DFT results

[DFT-PBE] Co2Si(100) surface in Pnma, 9.8 Å film: DOS near EF (about ±0.2 eV) = 1.045 states/eV per atom, near-EF spin polarization = -30.14 %, maximum site-projected spin moment = 1.474 Bohr magnetons
[DFT-PBEsol] hcp Lu(0001) surface, 5.5 Å film: DOS near EF (about ±0.2 eV) = 2.710 states/eV per atom
[DFT-r2SCAN] Sc2CO in R-3m, (10-10) surface, 3.7 Å film: DOS near EF (about ±0.2 eV) = 0.569 states/eV per atom
[DFT (LDA)] trigonal Ti2C in R-3m: DOS near EF (about ±0.2 eV) = 0.577 states/eV per atom, average vF = 3.043 10⁵ m/s
[DFT-PBE] Mo2Fe in Fmmm (remark: doubtful): DOS near EF (about ±0.2 eV) = 0.699 states/eV per atom, average vF = 5.214 10⁵ m/s
[DFT-PBEsol] Fe3CoNi2 in C2/m, (010) surface, 3.6 Å film: DOS near EF (about ±0.2 eV) = 1.393 states/eV per atom, near-EF spin polarization = -72.71 %, maximum site-projected spin moment = 2.958 Bohr magnetons
[DFT-PBEsol] HfSi2, film with its surfaces parallel to the (001) planes, about 9 Å thick: DOS near EF (about ±0.2 eV) = 0.343 states/eV per atom
[DFT (LDA)] PtCrSb2, film with its surfaces parallel to the (10-10) planes, about 7 Å thick, with Bi for the outermost Sb: DOS near EF (about ±0.2 eV) = 0.559 states/eV per atom, near-EF spin polarization = 22.18 %, maximum site-projected spin moment = 2.899 Bohr magnetons